r²SCAN run on Ba2HfO4 in #139 finished: modulus of rigidity = 62 GPa, modulus of elasticity in tension = 159 GPa